Calculated properties

dielectric-dependent PBE0 run on amorphous Ti0.8Tm0.2O1.9 on 4H-SiC (remark: a learned potential made the glass; 4f levels left out) finished: calculated insulator band gap = 4.822 eV
dielectric-dependent PBE0 run on a-Ge0.6Al0.4O1.31N0.33/Si gate stack (remark: a learned potential made the glass; this method failed its lab check) finished: calculated insulator band gap = 5.515 eV
dielectric-dependent PBE0 run on a-BeO/monolayer MoTe2 gate stack (remark: a learned potential made the glass; this method failed its lab check) finished: calculated insulator band gap = 8.335 eV
dielectric-dependent PBE0 run on a-Be0.9Si0.1O1.1/monolayer WS2 gate stack (remark: a learned potential made the glass; this method failed its lab check) finished: calculated insulator band gap = 8.483 eV
dielectric-dependent PBE0 run on a-Hf2Nd2O7/4H-SiC gate stack (remark: a learned potential made the glass; 4f levels left out) finished: calculated insulator band gap = 5.649 eV
dielectric-dependent PBE0 run on a-Ba0.8Al0.2O1.1/4H-SiC gate stack (remark: a learned potential made the glass) finished: calculated insulator band gap = 4.475 eV
dielectric-dependent PBE0 run on amorphous Ti0.9Al0.1O1.95 on GaN (remark: a learned potential made the glass) finished: calculated insulator band gap = 4.751 eV
dielectric-dependent PBE0 run on a-Sc0.7La0.3O1.5/4H-SiC gate stack (remark: a learned potential made the glass) finished: calculated insulator band gap = 5.739 eV
dielectric-dependent PBE0 run on amorphous Ga0.6Sr0.4O1.3 on 4H-SiC (remark: a learned potential made the glass) finished: calculated insulator band gap = 5.011 eV
dielectric-dependent PBE0 run on a-B2Sr2O5/GaN gate stack (remark: a learned potential made the glass) finished: calculated insulator band gap = 6.731 eV
dielectric-dependent PBE0 run on a-Al0.5Ga0.5O1.09N0.27/4H-SiC gate stack (remark: a learned potential made the glass) finished: calculated insulator band gap = 4.857 eV
dielectric-dependent PBE0 run on a-SiO2/InAs gate stack (remark: a learned potential made the glass; this method failed its lab check) finished: calculated insulator band gap = 9.830 eV
dielectric-dependent PBE0 run on a-Hf2Y2O7/4H-SiC gate stack (remark: a learned potential made the glass) finished: calculated insulator band gap = 6.185 eV
dielectric-dependent PBE0 run on a-Nb0.6Hf0.4O1.67N0.42/InGaAs2 gate stack (remark: a learned potential made the glass; this method failed its lab check) finished: calculated insulator band gap = 3.888 eV
dielectric-dependent PBE0 run on a-Ge2Y2O7/4H-SiC gate stack (remark: a learned potential made the glass) finished: calculated insulator band gap = 6.034 eV
dielectric-dependent PBE0 run on a-Nb0.7Ta0.3O2.14N0.24/4H-SiC gate stack (remark: a learned potential made the glass) finished: calculated insulator band gap = 4.449 eV